Calculations on interstitial Hf in monoclinic HfO2 (space group P21/c) (charge -1, spin 1/2, about C1 symmetry, nucleus: O with 4 Hf at 2.14 to 2.28 Å, 3.55 Å from the atom with the most spin) with r2SCAN on HSE06 geometries (remark: in a test radical the isotropic part was over 25% off the all-electron value) yield a ¹⁷O isotropic hyperfine coupling constant of -6.92 MHz and a ¹⁷O dipolar hyperfine coupling T (A∥ = a_iso + 2T) of -3.67 MHz.
With HSE06+rVV10 on r2SCAN+rVV10 geometries, we obtain for one K atom on suspended single-layer 1H-MoSe2 with two adjacent Se2 double vacancies, each an empty column (relaxed adsorbed position, 77 atoms per periodic cell of the sheet) an ε_HOMO relative to E_vac on the atom's side of -4.74 eV and a LUMO energy relative to the vacuum level on the atom's side of -3.89 eV.
Calculations on a Ga atom (bonded to 4 O; 3.48 Å from the defect) at an O vacancy (charge +2; the missing O was bonded to 3 In; nearest metals In at 2.1 Å, In at 2.2 Å, In at 2.2 Å, Zn at 3.0 Å and In at 3.2 Å) in InGaZnO4 in the amorphous phase with LAK on r2SCAN geometries (remark: such values missed their lab check; a learned potential made the glass) yield a ⁷¹Ga QCC (C_Q) of -16.1 MHz.
Calculations on a Ru(i) center in Si (charge 0, spin 1, about Td symmetry, nucleus: Si with 4 Si at 2.35 to 2.36 Å, 4.52 Å from the atom with the most spin, mean of 12 alike) with PBEsol on HSE06 geometries (remark: the isotropic part lacks core polarization) yield a ²⁹Si isotropic hyperfine coupling constant of -9.62 MHz and an axial spin-dipolar term b of the ²⁹Si A-tensor (A∥ = a_iso + 2b) of -0.87 MHz.
With r2SCAN+rVV10//rev-vdW-DF2, we obtain for the surface reaction CH2CHCCH_ads → CHCHCCH_ads + H_ads on single-crystal Cu(111) (remark: the same calculation in rev-vdW-DF2 missed its lab check) an activation energy (Ea) relative to the adsorbed reactant state of 1.14 eV and a transition-state energy relative to the gas-phase reactant of -0.76 eV.
Calculations on the reaction AlCpI2* → AlI2* + (Cp)* on Al/Rh-terminated RhAl(110) with harmonic transition-state theory on RPBE//rev-vdW-DF2 (remark: close to its periodic image, so may depend on the cell's size; the barrier may be far too high, as the path may not begin at the reactant's lowest pose; only an estimate, as no saddle converged) yield a base-10 logarithm of the forward reaction rate constant in s⁻¹ at 200 °C of 3.1, a base-10 logarithm of the forward reaction rate constant in s⁻¹ at 300 °C of 5.1, a base-10 logarithm of the forward reaction rate constant in s⁻¹ at 400 °C of 6.6 and a log10 of the reaction probability per gas-surface collision at 300 °C of -5.8.
Calculations on the gas-phase reaction InCl3(PH3) → InCl3 + PH3 with ωB97M-V//PBE0-D3(BJ) (remark: this method missed its lab check) yield a BDE at 298 K of 65.1 kJ mol⁻¹, a ΔG (298 K, 1 bar) of 26 kJ mol⁻¹, a ΔG (500 K, 1 bar) of -2 kJ mol⁻¹ and a ΔG (700 K, 1 bar) of -30 kJ mol⁻¹.
With LAK on r2SCAN geometries, we obtain for an In atom (bonded to 5 O; 3.90 Å from the defect) at an O vacancy holding two H (charge +2; as one H on metal and a hydroxyl; the missing O was bonded to 2 In and 2 Zn; nearest metals In at 2.0 Å, Zn at 2.2 Å, In at 2.4 Å, Zn at 2.7 Å and Zn at 3.1 Å) in amorphous 3:1:1 indium-gallium-zinc oxide (remark: such values missed their lab check, which had only other elements; a learned potential made the glass) a ¹¹⁵In quadrupolar coupling constant C_Q of 291 MHz.
With rev-vdW-DF2, we obtain for a single Rh adatom on diamond(111), with one H on each top C atom (remark: the same calculation in r2SCAN+rVV10 missed its lab check on metal adatoms; it has partly or wholly broken a bond of the surface) an E_ads (vs. isolated atom, negative = bound) of -1.761 eV.
With harmonic transition-state theory on rev-vdW-DF2, we obtain for HI* → H* + I* on Mo(321) (remark: this method missed its lab check on barriers; the saddle is mainly another motion than the bond's breaking) a base-10 logarithm of the forward reaction rate constant in s⁻¹ at 200 °C of 11.1, a base-10 logarithm of the forward reaction rate constant in s⁻¹ at 300 °C of 11.3, a base-10 logarithm of the forward reaction rate constant in s⁻¹ at 400 °C of 11.4, a base-10 logarithm of the per-site reverse rate constant in s⁻¹ at 300 °C and unit coverages of -9.9 and a log10 of the reaction probability per gas-surface collision at 300 °C of 0.0.
Calculations on the gas-phase ligand exchange RuCl2(CO)3 + Si2H6 → RuHCl(CO)3 + SiH3SiH2Cl with ωB97M-V//ωB97X-D3(BJ) (remark: not checked against measurements) yield an enthalpy of reaction at 298 K of -76.4 kJ mol⁻¹, a ΔGr at 1 bar and 100 °C of -84.3 kJ mol⁻¹, a ΔGr at 1 bar and 200 °C of -86.3 kJ mol⁻¹, a ΔGr at 1 bar and 300 °C of -88.2 kJ mol⁻¹ and a ΔGr at 1 bar and 400 °C of -90.1 kJ mol⁻¹.
With rev-vdW-DF2, we obtain for adsorbed C2H2 on bare Rh(111) (molecular adsorption, coverage 1.01 nm⁻²) a shortest interfacial C-Rh bond, adsorbate C to substrate Rh of 2.01 Å.
Calculations on the gas-phase dissociative electron attachment e⁻ + TaOCl3 → TaCl3 + O⁻ with CCSD(T)//ωB97X-D3(BJ) (remark: not checked against measurements; a ground state's spin is unsure) yield a thermodynamic threshold energy at 0 K of 6.78 eV.
Calculations on the transition state of the gas-phase ligand exchange Hf(CH3O)4 + Si2H6 → HfH(CH3O)3 + CH3OSiH2SiH3 (singlet path) with ωB97X-D3(BJ) yield an imaginary frequency ν‡ (absolute value) of 126 cm⁻¹, a length of the additional Hf-Si bond between the two reactants of 3.09 Å, a Mayer bond order (MBO) of the additional Hf–Si bond linking the reactants of 0.14 and a Hirshfeld charge of the first reactant fragment of 0.16 e.
Calculations on adsorbed SiH4 on Si-terminated tetragonal WSi2(112) with rev-vdW-DF2 yield a silicon–hydrogen bond length in the adsorbate of 1.49 Å.
With r2SCAN with HSE06 band edges, we obtain for a La(Mg) center in MgO (remark: a further charge may be stable; this method missed its lab check) a maximum stable charge state of 1 e and a lowest stable charge state of 0.00 e.
With HSE06-D3(BJ)//r2SCAN+rVV10, we obtain for a neutral S atom on C's site in H-terminated 4H-SiC(000-1) (calculated in a cell of 0.98 square nanometers) (remark: a state is metallic, and so sensitive to the k-mesh; its electronic state is in doubt; its k-points omit Γ, so the gap may be too wide) a theoretical gap of the thin slab with its surface states (with S in the top atomic layer, without that site's H) of 0.00 eV.
With LAK + Boltzmann transport with a constant mean free path, we obtain for LiYGa4 (space group P-6m2) (relaxed using the r2SCAN functional) (remark: not checked against measurements) a transverse Lorentz-force magnetoresistance Δρ/ρ (mean over three axes, B × MFP = 100 T nm) of 2.7 %, a transverse Lorentz-force magnetoresistance Δρ/ρ (mean over three axes, B × MFP = 1000 T nm) of 160 %, an orbital Δρ/ρ (B ∥ I, three-axis average, Bℓ = 100 T nm) of 0.27 % and an orbital Δρ/ρ (B ∥ I, three-axis average, Bℓ = 1000 T nm) of 5.6 %.
Calculations on the gas-phase reaction [Sc(SMe)3]2 → 2 Sc(SMe)3 with ωB97M(2)//PBE0-D3(BJ) (remark: not checked against measurements) yield a reaction enthalpy for dissociation at 298 K of 285.1 kJ mol⁻¹.
Calculations on the dissociation of Si(CH3)3(OC(CH3)(CHC(CH3)(O)))* into acac* and Si(CH3)3* on the Ru(0001) surface (acac: acetylacetonate) with harmonic transition-state theory on RPBE//rev-vdW-DF2 (remark: the reactant is unbound in this method, so this means little) yield a base-10 logarithm of the forward reaction rate constant in s⁻¹ at 200 °C of -1.8, a base-10 logarithm of the forward reaction rate constant in s⁻¹ at 300 °C of 0.5 and a base-10 logarithm of the forward reaction rate constant in s⁻¹ at 400 °C of 2.2.
With r2SCAN on HSE06 geometries, we obtain for a Fe(Ti) center in anatase (TiO2) (charge +2, spin 2, about Cs symmetry, nucleus: Fe with 6 O at 1.78 to 1.90 Å, part of the defect and with the most spin) (remark: transition-metal guests' couplings missed their lab check; a lower, rearranged state exists; the orbital term is left out, and may be large) an isotropic hyperfine constant a of iron-57 of -10.3 MHz and an iron-57 axial hyperfine constant (A∥ − A_iso)/2 of 0.35 MHz.
Calculations on an anatase TiO2 supercell of 16 formula units with 2 Ti replaced by Er and 1 O vacancy (energetically most favorable arrangement found, stress-free cell (P1), referred to ideal anatase axes with a ≤ b, mechanically clamped single-domain response at 0 K) with DFT (PBEsol) (remark: the same calculation in r2SCAN+rVV10 missed its lab check; the anatase cell is probably only metastable; functionals disagree on whether it's polar; seems to include a switch that may be irreversible; the cell is polar, so this may be a frozen ferroelectric's response) yield an a-axis relative permittivity between −1 and +1 MV/cm of 77.3, a field-induced polarization along a at 1 MV/cm (stiffer sense) of 4.40 μC/cm2, an energy storage density at 1 MV/cm along the a axis, in the stiffer sense of 2.15 J/cm³, a P(1 MV/cm) − P(0) along a in the softer sense of 9.11 μC/cm2 and a Wst (1 MV/cm, E ∥ a, softer sense) of 2.28 J/cm³.
With r2SCAN+rVV10, we obtain for a free-standing (101) film of 8 cation layers cut from polar orthorhombic (Pca21) Hf0.5Zr0.5O2 (polar axis c, Hf and Zr in alternate planes, in-plane lattice relaxed, with areas as cut, with 1 × (OH⁻ added on the positive face and H⁺ added on the negative face) per 37 Å² cell) (remark: not checked against measurements; sensitive to the arrangement of H; the k-mesh can miss a band edge) an ionisation energy of the positively polarised face of 6.24 eV, an ionisation energy at the polarisation's negative face of 6.29 eV, a χ (P⁺ surface) of 1.88 eV, an electron affinity of the negative polar surface of 1.92 eV and a theoretical energy band gap (counting any surface states) of 4.37 eV.
With DFT (PBEsol), we obtain for Al_Ru-V_Ru pair in RuAl (space group Pm-3m) (remark: the same calculation in r2SCAN missed its lab check on diffusion in compounds; uses lower magnetic states in which it wasn't relaxed) an Em of 2.44 eV and an activation energy for diffusion (formation + migration), stoichiometric crystal at 300 °C of 5.01 eV.